Calculated properties

r²SCAN+U predicts that BaVF5 (space group C2/c) has an electron effective mass along the a axis of 26 m_e and an electron mass parallel to the b-axis of 32 m_e. r²SCAN+rVV10 gives CuScSnTe$_3$ (space group Pnma) a m$_e$* along c of 0.48 m_e, an electron mass parallel to the b-axis of 0.49 m_e and an electron effective mass along the a axis of 0.58 m_e. r²SCAN+rVV10 predicts that BiBr$_6$InMg (space group P-31c) has an effective mass of conduction electrons within the a–b plane of 0.83 m_e and a m$_e$* along c of 0.98 m_e. r²SCAN+rVV10 gives ZnInF$_5$·7H$_2$O (space group P-1) an effective mass of electrons at an angle of 25° to [111] of 0.56 m_e, an effective mass of electrons at an angle of 7° to [1−1−1] of 0.57 m_e and an effective mass of electrons at an angle of 9° to [01−1] of 0.60 m_e. r²SCAN+rVV10 predicts that Cu$_2$MnSe$_3$SnTe (space group Cm) has an electron effective mass at 5° from the c axis of 0.091 m_e, an electron mass parallel to the b-axis of 0.13 m_e and an effective mass of conduction electrons along a direction inclined 5° to the reciprocal lattice vector a* of 0.14 m_e. r²SCAN+U+rVV10 predicts that Cl$_4$CoKLi (space group P2$_1$/m) has an electron mass parallel to the b-axis of 22 m_e and a m$_e$* (2° from [100]) of 26 m_e. r²SCAN+U+rVV10 predicts that F$_8$Ge$_2$W (space group P-1) has an effective mass of electrons at an angle of 16° to [101] of 5.8 m_e and an effective mass of electrons at an angle of 20° to [110] of 21 m_e. r²SCAN+U predicts that BaO$_8$P$_2$V (space group C2/m) has an electron effective mass along the a axis of 2.5 m_e and an electron mass parallel to the b-axis of 6.1 m_e. r²SCAN+rVV10 predicts that Y2AgAuSe4 (space group P-6m2) has an effective mass of conduction electrons within the a–b plane of 0.91 m_e and a m$_e$* along c of 0.26 m_e. r²SCAN+rVV10 gives AsSe$_6$Y$_3$ (space group Cmc2$_1$) an electron effective mass along the a axis of 0.46 m_e, an electron mass parallel to the b-axis of 0.52 m_e and a m$_e$* along c of 1.8 m_e. r²SCAN+rVV10 gives C8H4N8Tl2 (space group C2/c) an effective mass of conduction electrons along a direction inclined 7° to the reciprocal lattice vector a* of 1.6 m_e, an electron mass parallel to the b-axis of 5.2 m_e and an electron effective mass at 7° from the c axis of 23 m_e. r²SCAN+rVV10 predicts that C$_{13}$H$_{16}$N$_2$O$_2$S (space group P-1) has a conduction-band effective mass at 7° to the b direction of 2.7 m_e, an effective mass of conduction electrons along a direction inclined 5° to the reciprocal lattice vector a* of 4.6 m_e and an electron effective mass at 7° from the normal to the ab plane of 11 m_e.